Mg substituting for Hg (11-fold site) in Hg (P6/mmm) (1 in 27) was studied in DFT (PBE) (remark: doubtful: it includes the strain energy of another functional's geometry), where its substitution energy equals -0.17 eV.